Computed values

According to r2SCAN, an O atom (bonded to 1 In and 1 Ga; 2.79 Å from the defect) at an O vacancy holding one H (charge +1; as H on metal; the missing O was bonded to 4 Ga; nearest metals Ga at 1.9 Å, Ga at 2.2 Å, Ga at 2.3 Å, Ga at 2.5 Å and Ga at 3.3 Å) in amorphous indium-gallium oxide (1:5 In:Ga) (remark: such values missed their lab check; a learned potential made the glass) has a ¹⁷O QCC (C_Q) of 5.32 MHz and a η (EFG) of 0.56. According to DD-PBE0 on HSE06 geometries, antisite silicon on the hafnium sublattice next to antisite silicon on the hafnium sublattice in hafnium silicate (HfSiO4) in No. 141 (charge +1, spin 1/2, about C1 symmetry, nucleus: O with 1 Si at 1.70 Å and 1 Hf at 2.35 Å, with the most spin) has a ¹⁷O Fermi contact term of -42.2 MHz, a ¹⁷O dipolar hyperfine coupling T (A∥ = a_iso + 2T) of -132 MHz, a ¹⁷O quadrupolar coupling constant C_Q of -15.0 MHz and a site spin magnetisation (Voronoi-cell integration) of 0.896 electrons. According to HSE06 ΔSCF on r2SCAN geometries, an In atom (with a share of the trapped electrons; neighbours O at 2.14, 2.15, 2.18 and 2.19 Å; nearest metal Ga at 2.68 Å; 1.75 Å from the defect) at an O vacancy (charge 0; the missing O was bonded to 1 In and 2 Ga; nearest metals Ga at 1.6 Å, In at 1.7 Å, Ga at 2.2 Å, Zn at 2.9 Å and In at 3.1 Å) in amorphous multicomponent oxide with In, Ga and Zn cations in a mole ratio of 2:3:1 (remark: not checked against measurements; a learned potential made the glass) has a core-electron binding energy shift ΔCEBE of In 3d from the In mean in the defect-free film of -0.26 eV. According to LAK on r2SCAN geometries, BP (F-43m) with a substitutional silicon concentration of 2.7×10²¹ cm⁻³ (6.25% of the phosphorus sublattice) (neutral dopants in a periodic supercell, undoped r2SCAN lattice parameters, without SOC) (remark: not checked against measurements) has a penetration of the Fermi level into the valence band of the impurity-free host with as many holes in a uniform negative background of 0.554 eV. At the r2SCAN level, hafnium (Hf) in No. 194 (under [10-10] uniaxial tensile stress) (remark: past the first instability in r2SCAN) shows a shortest Hf–Hf bond length at peak stress among bonds present in the unstrained crystal of 3.05 angstrom and a max. Hf-Hf interatomic distance at max. stress (zero-strain neighbor list) of 3.72 angstrom. According to r2SCAN, cleavage fracture on (001) planes in zirconia (ZrO2) in No. 137 (tetragonal structure, interlayer spacing at the cut 0.56 Å, outermost layer O on both surfaces) has a rigid decohesion energy at an opening of 1.4 Å of 2.447 J/m^2, a rigid decohesion energy at an opening of 1.9 Å of 2.787 J/m^2, a rigid decohesion energy at an opening of 2.6 Å of 2.998 J/m^2, a rigid decohesion energy at an opening of 3.6 Å of 3.090 J/m^2 and a rigid separation energy in the large-separation limit of 3.107 J/m^2. According to PBE0-D3(BJ)/SMD//B3LYP-D4, Ti–O bond cleavage by H3PO4 in the titanium silicate cluster model Ti(OSiH3)2(OH)-OSiH3 in aqueous solution (3 extra explicit H2O, [etchant] = 1 M, incoming ligand coordinates to the metal first) (remark: this method missed its lab check; in ωB97M-V/SMD it lies below a neighboring minimum, so is no barrier from that side; includes the metal's uptake of water; the metal may hold too few waters; forms with a further bridge, which can be much lower, were left out) has a ΔG(separated reactants → TS2) at 25 °C (H transfer) of -5.5 kJ mol⁻¹. According to BEEF-vdW on rev-vdW-DF2 geometries, an ordered monolayer of the aminosilane C14H16F17NSi (O-H* + R-SiMe2(NMe2) → O-SiMe2R* + HNMe2, R = 1H,1H,2H,2H-perfluorodecyl) on hydroxylated rutile SnO2(110), with 4.7 terminal OH and 4.7 bridging OH per nm² (remark: not checked against measurements; sensitive to the slab's thickness; a small difference, which magnifies errors) has a ΔE per added molecule (2.33 → 3.11 molecules/nm², ΔE < 0 favorable) of 1.2 eV. At the RPBE on r2SCAN geometries level, antimony diffusion by exchange with a vacancy in zirconium disilicide (ZrSi2) in No. 63 (on Si's site, paired with a Si vacancy, axes c < a < b) (remark: not checked against measurements; activation energies built on it missed their lab check) shows a migration barrier within the (010) plane of 0.89 eV, an E_m (3D), upper bound of 2.30 eV and a maximum saddle-point energy of the dopant-moving jumps, with the lowest dopant–vacancy pair as zero of 0.59 eV. At the optB86b-vdW on r2SCAN geometries level, a niobium atom occupying a titanium lattice site in pentatitanium trisilicide (Ti5Si3) in No. 193 (most stable of the symmetry-inequivalent sites, chemical-potential limits from the pure elements or the onset of spontaneous vacancies, other compounds neglected) (remark: not checked against measurements) shows a heat of solution of bulk niobium at the Ti-rich limit of 0.26 eV and a heat of solution of bulk niobium at the Si-rich limit of -0.98 eV. At the r2SCAN+rVV10//rev-vdW-DF2 level, the dissociation of adsorbed MoOCl4 into adsorbed MoCl4 and O on CO-precovered Mo(110) (10.7 CO per nm²) (simulation cell of 1.12 nm² in the surface plane) (remark: the same calculation in rev-vdW-DF2 missed its lab check on clean surfaces' barriers; it may split as it lands; a ligand has nearly left the adsorbed molecule; the layer rearranges into a higher form than its reference, and a lower one may exist; only an estimate, as no saddle converged; the top lies below the separated reactants or products) shows an E_TS − E(separately adsorbed products) of 1.47 eV. According to r2SCAN, a Zn atom (neighbours O at 1.92, 2.00, 2.01 and 2.02 Å; nearest metal Zn at 2.92 Å; 3.98 Å from the defect) at an O vacancy with one H 2.9 Å away (charge 0; as H on metal; the missing O was bonded to 3 In and 1 Ga; the metals nearest to the vacant site are In at 1.8 Å, In at 2.2 Å, Ga at 2.2 Å, In at 3.4 Å and In at 3.6 Å) in amorphous InGaZnO4 (a-InGaZnO4) (remark: not checked against measurements; a learned potential made the glass; it may ionize in a larger cell; the isotropic part lacks core polarization; this form is never the stable one in HSE06) has an isotropic part of the ⁶⁷Zn hyperfine interaction of 15.9 MHz, a smallest-magnitude principal value of the ⁶⁷Zn hyperfine tensor of 15.2 MHz, a ⁶⁷Zn HFC tensor principal value of intermediate magnitude of 15.5 MHz and a ⁶⁷Zn hyperfine tensor eigenvalue of greatest magnitude of 16.9 MHz. According to HSE06, vanadium (V, which isn't a vacancy) on Si's site next to interstitial C in 4H-SiC in P63mc (4H polytype, charge +2, spin 1/2, on the quasi-cubic site of Si, about Cs symmetry, nucleus: V with 5 C at 1.78 to 2.13 Å and 3 Si at 2.47 to 2.56 Å, part of the defect and with the most spin) (remark: transition-metal guests' couplings missed their lab check; the orbital term is left out, and may be large) has a ⁵¹V anisotropic hyperfine coupling constant b (A_∥ = A_iso + 2b) of -41.2 MHz. According to r2SCAN + one-dimensional multiphonon theory with HSE06 coupling, As on Si's site next to Sb on Si's site in diamond cubic Si in Fd-3m (net spin 0 μB at charge +2 and 1 μB at charge +1) (remark: the pair isn't bound at some charges; other routes probably dominate; such values missed their lab check badly, and real capture can be far faster) has a direct non-radiative multiphonon capture cross-section for holes at 300 K, defect initially in charge state +1 of 1e-22 cm². At the r2SCAN+rVV10 level, substitutional In on the S site in freestanding 1T-SnS2 monolayer (remark: the same atoms are lower as another defect; not checked against measurements) shows a neutral formation energy referenced to solid In and α-S of 2.27 eV. According to r2SCAN on HSE06 geometries, an iridium atom occupying an indium lattice site in bixbyite indium oxide in No. 206 (charge +1, spin 1/2, on the In site with 6 O at a mean 2.18 Å, about Ci symmetry, nucleus: In with 6 O at 2.11 to 2.29 Å, 3.35 Å from the atom with the most spin, mean of 2 alike) (remark: the sign means little, as η is near 1) has a ¹¹⁵In nuclear quadrupole coupling constant of -144 MHz. At the r2SCAN on HSE06 geometries level, a scandium atom occupying a hafnium lattice site next to a nitrogen atom occupying an oxygen lattice site in hafnium oxide (HfO2) in No. 29 (charge +3, spin 1/2, on the O site with 3 Hf at a mean 2.10 Å, about C1 symmetry, nucleus: Hf with 7 O at 2.08 to 2.30 Å, 3.05 Å from the atom with the most spin) (remark: the electron may be partly the host's own; the isotropic part lacks core polarization) shows an isotropic hyperfine coupling constant of ¹⁷⁷Hf of 28.1 MHz and an axial part (A∥ − A_iso)/2 of the ¹⁷⁷Hf hyperfine tensor of 3.36 MHz. According to LAK on r2SCAN geometries, a Ga atom (bonded to 4 O; to 5 O without the defect; 2.38 Å from the defect) at an O vacancy (charge +2; the missing O was bonded to 1 In, 2 Ga and 1 Zn; nearest metals In at 2.1 Å, Zn at 2.3 Å, Ga at 2.4 Å, Ga at 2.4 Å and In at 2.8 Å) in amorphous multicomponent oxide with In, Ga and Zn cations in a mole ratio of 1:3:2 (remark: such values missed their lab check; a learned potential made the glass) has a ⁷¹Ga quadrupolar coupling constant C_Q of 17.7 MHz. At the rev-vdW-DF2 level, N2O adsorbate on Ir(111) with a preadsorbed Me-amd density of 2.5 nm⁻² (1.61 nm² cell, Me-amd: N,N'-dimethylacetamidinate) (remark: this method missed its lab check on clean surfaces) shows an E_ad (negative = bound) of -1.06 eV. According to r2SCAN molecular dynamics, the aluminum recoil atom in aluminum nitride (AlN) in No. 186 (wurtzite (B4), 4-fold coordinated by N, 192-atom box at 0 K, initial momentum tilted about 3° from [0001] and 3° from the bond vector toward a neighbor, with the N atom 1.9 Å ahead lying 0.1 Å off the recoil axis, one simulation with 106 eV transferred to the struck atom) has a PE at 35.84 fs, referenced to the perfect lattice of 54.12 eV, a PE at 53.49 fs, referenced to the perfect lattice of 68.45 eV, a PE at 81.05 fs, referenced to the perfect lattice of 66.66 eV, a PE at 120.6 fs, referenced to the perfect lattice of 51.10 eV, a PE at 181.21 fs, referenced to the perfect lattice of 48.72 eV and a PE at 270.32 fs, referenced to the perfect lattice of 42.77 eV. At the r2SCAN+rVV10 level, the ligand transfer F* + AlCl(CH3)2 → CH3* + AlFCl(CH3), which hands CH3 to a top Sc atom (originally bonded to 6 F) on ScF3(100) at its sixfold site (1.62 nm² cell) (remark: this method missed its lab check on barriers; a higher saddle may lie on the way) shows a reaction barrier with respect to the path's starting point of 0.65 eV, an energy of the TS referenced to the separated reactants of -1.70 eV and a reverse barrier (from the adsorbed state) of 0.69 eV. At the r2SCAN level, interstitial O paired with Ti substituting for Co in cobalt (Co) in No. 225 (cell with 108 lattice sites, defect–defect distance 1.89 Å, 4 bridging host atoms, O 5-fold coordinated to Co) shows a V_rel(pair) − ΣV_rel(isolated defects) of -0.6 Å3, a maximum displacement d_max of the host atoms of 0.19 angstrom, a Bader charge on Ti of 1.41 e, a nearest Ti–Co separation of 2.48 angstrom, an offset Δr(Ti) from the lattice site of 0.14 angstrom and a Bader charge on O of -1.20 e. According to PBEsol, oxygen at an interstitial site next to a silicon substitutional in germanium (Ge) (Cs-symmetric defect with net charge 0, using measured cell parameters) has an O–Si bond length at the defect (64-site supercell, single k-point) of 1.625 angstrom. According to RPBE on r2SCAN geometries, a calcium atom occupying a zirconium lattice site in zirconium nitride (ZrN) in No. 225 (chemical potentials bounded by the elemental phases or spontaneous vacancy formation, competing compounds not considered) (remark: not checked against measurements) has a heat of solution of bulk calcium at the Zr-rich limit of 0.50 eV and a heat of solution of bulk calcium at the N-rich limit of -1.47 eV. At the r2SCAN level, an O atom (bonded to 2 In and 1 Ga at 1.90 to 2.10 Å) in amorphous indium-gallium oxide (3:1 In:Ga) (defect-free, melt-quenched sample 6) (remark: such values missed their lab check; a learned potential made the glass) shows a ¹⁷O QCC (C_Q) of 5.29 MHz and a η (EFG) of 0.38. According to HSE06 on r2SCAN+rVV10 geometries, monoclinic (P21/c) Hf0.75Zr0.25O2 with Gd on 12.5% of the cation sites and compensating vacancies on 3.12% of the O sites (stress-free, one quasi-random Hf21Zr7Gd4O62 cell) (remark: not checked against measurements) has a total energy difference with respect to the polar Pca2_1 polymorph of -37.8 meV per formula unit. According to DD-PBE0 on HSE06 geometries, an yttrium atom occupying a germanium lattice site next to a fluorine atom occupying an oxygen lattice site in alpha-quartz germanium dioxide in No. 152 (charge -1, spin 1/2, about C1 symmetry, nucleus: O with 1 Ge at 1.69 Å and 1 Y at 2.09 Å, 3.38 Å from the atom with the most spin) (remark: this charge is never the stable one) has a ¹⁷O Fermi contact term of -16.1 MHz, a ¹⁷O dipolar hyperfine coupling T (A∥ = a_iso + 2T) of -1.29 MHz, a ¹⁷O quadrupolar coupling constant C_Q of -6.47 MHz and a site spin magnetisation (Voronoi-cell integration) of 0.023 electrons. According to r2SCAN-D4//ωB97X-D3(BJ), the gas-phase dissociative ionization e⁻ + ZnMe(NMe2) → ZnMe + NMe2⁺ (rearranged) + 2 e⁻ (remark: not checked against measurements) has a thermodynamic threshold (T = 0 K) of 8.74 eV. At the r2SCAN+rVV10 level, N2O adsorbate on a substrate-free WSe2 monolayer (0.66 intact molecules per nm²) shows a net Bader charge of the adsorbate of -0.02 e and an adsorption-induced change in vacuum level, ΔE_vac of -0.02 eV. At the HSE06-D3(BJ)//r2SCAN+rVV10 level, the etch step (*O)SiF3 + SF4(g) → *OSF3 + SiF4(g) (SF4 breaking the last Si-O back bond; once the site has reacted with 2 HF) on amorphous SiO2 with 4.1 OH per nm² (at the Si that starts bonded to F at 1.56, F at 1.57, F at 1.57 and O at 1.60 Å, whose 1.60 Å bond breaks, 1.45 nm² cell) (remark: r2SCAN+rVV10 missed its lab check on barriers; one patch of a glass that a learned potential made; one site of one small amorphous model; the surface is metastable, as it has a lower form) shows a backward barrier from the surface-bound products of 0.26 eV. According to HSE06 on r2SCAN geometries, an H atom (of a hydroxyl; nearest O at 1.000 and 1.64 Å; its O has Ga at 1.96 Å (which has 5 O), In at 2.17 Å (6 O), In at 2.64 Å (7 O)) at an O vacancy holding two H (charge +2; as one H on metal and a hydroxyl; the missing O was bonded to 1 In and 2 Ga; nearest metals Ga at 1.9 Å, In at 2.2 Å, Ga at 2.5 Å, Ga at 2.8 Å and Ga at 3.6 Å) in amorphous indium-gallium oxide (1:2 In:Ga) (remark: such values missed their lab check, which had only other elements; a learned potential made the glass) has a NQCC C_Q for ²H of 0.190 MHz and a η (EFG) of 0.12. At the r2SCAN+rVV10 level, the reaction GaCl3(g) → GaCl2* + Cl* (dissociative adsorption; GaCl2 goes to the As atom and Cl to the Ga atom) at two bonded surface atoms (bare Ga and bare As) on clean GaAs(111)A-2×2 (1.66 nm² cell) (remark: this method missed its lab check on barriers) shows an activation barrier relative to the adsorbed state of 0.12 eV and an apparent barrier referenced to separated reactants of -1.70 eV.